DFT results

rev-vdW-DF2 predicts that Mg3N2 in Ia-3 (remark: doubtful: it includes the strain energy of another functional's geometry) has an enthalpy of formation of -0.89 eV atom⁻¹. As measured, it has a formation enthalpy of -461.2 kJ/mol (298 K).
HSE06 gives In2Al2PSbAs2 in #35 an enthalpy of formation of -0.40 eV atom⁻¹.
r2SCAN predicts that Sr3AuIn3Ge2 in #189 has an enthalpy of formation of -0.66 eV atom⁻¹.
r2SCAN+rVV10 predicts that PbCd7S8 in #38 (remark: doubtful: it includes the strain energy of another functional's geometry) has an enthalpy of formation of -0.74 eV atom⁻¹.
r2SCAN+rVV10+SOC predicts that TaPtZn2 in #99 has an enthalpy of formation of -0.35 eV atom⁻¹.
r2SCAN+SOC gives LaRu2Si2N in #139 (remark: doubtful: it includes the strain energy of another functional's geometry) an enthalpy of formation of -1.03 eV atom⁻¹.
rVV10 predicts that Ti2TeSe6 in C2/m has an enthalpy of formation of -0.68 eV atom⁻¹.
r2SCAN+SOC predicts that BaCaAg2Zn2 in #164 has an enthalpy of formation of -0.27 eV atom⁻¹.
HSE06 gives strontium tungstate in #141 an enthalpy of formation of -2.66 eV atom⁻¹. As measured, SrWO4 (I41/a) has a formation enthalpy of -393 kcal/mol (298 K).
MS0 gives Sc3SeTeS in #15 (remark: doubtful: it includes the strain energy of another functional's geometry) an enthalpy of formation of -1.55 eV atom⁻¹.
r2SCAN+D3(BJ)-ATM+SOC predicts that PtAg3 in #221 (remark: doubtful: it includes the strain energy of another functional's geometry) has an enthalpy of formation of 0.00 eV atom⁻¹.
r2SCAN predicts that HfZrN2 in #59 has an enthalpy of formation of -2.00 eV atom⁻¹.
mBEEF gives lithium orthoniobate in #31 (remark: doubtful: it includes the strain energy of another functional's geometry) an enthalpy of formation of -2.73 eV atom⁻¹.
PET-OMat-S (machine-learned potential) predicts that Zr2CoNiSi2 in #26 has an enthalpy of formation of -0.88 eV atom⁻¹.
PET-OMAD-S (machine-learned potential) predicts that HgGaSbTe in R3m has an enthalpy of formation of -0.13 eV atom⁻¹.
MACE-MPA-0 (machine-learned potential) predicts that Ca4Ru2CoIrSn8 in #8 has an enthalpy of formation of -0.45 eV atom⁻¹.
vdW-DF2 predicts that zinc orthotitanate in #95 (remark: doubtful: it includes the strain energy of another functional's geometry) has an enthalpy of formation of -2.36 eV atom⁻¹. Experimentally, Zn2TiO4 (P4322) has a formation enthalpy of -1649.8 kJ/mol (tetragonal, 298 K).
r2SCAN gives a 2D form of In3GaTe4 an enthalpy of formation of -0.44 eV atom⁻¹.
SevenNet-l3i5 (machine-learned potential) predicts that Zr5GaSn2 in #140 has an enthalpy of formation of -0.58 eV atom⁻¹.
optPBE-vdW predicts that BaTiO3 in C2/m (remark: doubtful: it includes the strain energy of another functional's geometry) has an enthalpy of formation of -3.28 eV atom⁻¹. As measured, BaTiO3 (P4mm) has a formation enthalpy of -394.8 kcal/mol.
HSE06 gives Zr2Ni4ZnAl in #164 (remark: doubtful: it includes the strain energy of another functional's geometry) an enthalpy of formation of -0.53 eV atom⁻¹.
N12 gives In2GaAlTe4 in I-42m (remark: doubtful: it includes the strain energy of another functional's geometry) an enthalpy of formation of -0.27 eV atom⁻¹.
PBEsol gives BaAu2P4 in #70 an enthalpy of formation of -0.48 eV atom⁻¹.
SG4 gives Mg2Pd10AlGa3 in #38 an enthalpy of formation of -0.67 eV atom⁻¹.
PBEsol predicts that La2CuAuIn6 in #38 has an enthalpy of formation of -0.46 eV atom⁻¹.
vdW-DF3-opt1 predicts that Ca4Pd2Au in #166 (remark: doubtful: it includes the strain energy of another functional's geometry) has an enthalpy of formation of -0.67 eV atom⁻¹.
r2SCAN predicts that Fe3Co in #129 has an enthalpy of formation of -0.14 eV atom⁻¹.
r2SCAN+D3(BJ) predicts that As4TeS5 in Cm has an enthalpy of formation of -0.13 eV atom⁻¹.
SOGGA predicts that SrAu2SnSe4 in #23 (remark: doubtful: it includes the strain energy of another functional's geometry) has an enthalpy of formation of -0.57 eV atom⁻¹.
TM predicts that CsLi3Ta4S12 in Im-3 (remark: doubtful: it includes the strain energy of another functional's geometry) has an enthalpy of formation of -1.04 eV atom⁻¹.
r2SCAN gives La4FeRuRh2Ge8 in #8 an enthalpy of formation of -0.77 eV atom⁻¹.
PBEsol+D3 predicts that CuAgZnSnS4 in #4 (remark: doubtful: it includes the strain energy of another functional's geometry) has an enthalpy of formation of -0.42 eV atom⁻¹.